Computed values

CsAlSi4Te10 [I-4] by r2SCAN => magnetic moment per atom 0.00 μB per atom
VAlB4 [P6/mmm] by r2SCAN => calculated density 4.09 g/cm^3, energy relative to competing phases 39 meV atom⁻¹, D(EF) 0.16 per eV per atom
triclinic Lu1 Mo1 S24 Sc22 Se24 [P1] by r2SCAN => bulk modulus B0 55 GPa
rhombohedral Cd1 F8 Ni3 [R3̄] by r²SCAN+U => formation energy from the elements -2.33 eV per atom
tetragonal Cu1 Ge1 Hf1 S1 Si2 Ta1 [P4/nmm] by r2SCAN => calculated density 8.96 g/cm^3, energy relative to competing phases 45 meV atom⁻¹, atomisation energy per atom 5.59 eV per atom, D(EF) 0.16 per eV per atom
orthorhombic As4 Sc3 Ti1 [Cmmm] by r2SCAN => modulus of rigidity (G) 66 GPa, Young's modulus 161 GPa
tetragonal B6 V5 (118) [I4₁/amd] by r2SCAN => specific surface energy 3.37 J m-2
trigonal Co2 P2 Sc1 [P3̄m1] by r2SCAN => calculated density 5.37 g/cm^3, atomisation energy per atom 4.98 eV per atom, D(EF) 0.608 per eV per atom
tetragonal Co1 Cs2 O2 [I4/mmm] by r²SCAN+rVV10 => modulus of rigidity (G) 10 GPa, Young's modulus 28 GPa
Tl8Ge5O14 [R-3c] by r2SCAN => formation energy from the elements -1.41 eV per atom
monoclinic O12 Si5 Ti1 [P2] by r2SCAN => calculated density 2.60 g/cm^3, energy relative to competing phases 29 meV atom⁻¹, atomisation energy per atom 6.49 eV per atom
NbMoAs2S4 [P21/c] by r2SCAN => bulk modulus B0 36 GPa
tetragonal Ag1 Al1 B1 Li1 S4 [I4̄] by r2SCAN => bulk modulus B0 69 GPa
orthorhombic O6 Pt1 Sr4 [Cmce] by r2SCAN => formation energy from the elements -2.45 eV per atom
orthorhombic Ge1 Sb1 Ti1 [Pnma] by r2SCAN => modulus of rigidity (G) 72 GPa, Young's modulus 175 GPa
Ti4Fe3Co [R-3m], (11-20) surface by r2SCAN => specific surface energy 2.35 J m-2